Calculated properties

phonons at Γ and the response to a field (r²SCAN) run on orthorhombic LiSi2N3 (space group #36) finished: static permittivity entered in the AMSET transport calculation = 8.5, effective polar-mode energy Epo = 103 meV
Boltzmann equation in r²SCAN+U run on triclinic NbV2O6 (space group #1) (remark: without scattering by spins) finished: lattice thermal conductivity anisotropy κ_max/κ_min at 300 K (r2SCAN+U, BTE) = 1.23, lowest directional κL at 300 K (r2SCAN+U, phonon BTE) = 7.83 W m-1 K-1, r2SCAN+U BTE lattice thermal conductivity κ_lat at 300 K, averaged over x, y and z = 8.84 W m-1 K-1
HSE06, of the electrons alone, at long wavelengths run on rhombohedral Ba3ZnO4 (space group #167) finished: double refraction = 0.035, refractive index = 1.935
r²SCAN run on orthorhombic CaTi2SnO6 (space group #38) finished: formation energy from the elements = -2.97 eV/atom